* Ag4BiSb (space group F-43m), neutral Ag-on-Sb antisite, 48-atom cell, from the pure elements: r2SCAN (remark: doubtful) ΔEf -0.51 eV